Calculated properties

Ir3 Ru1 [Pm-3m, No. 221] / HSE06 (remark: doubtful) / mean Fermi velocity: 7.907 10⁵ m/s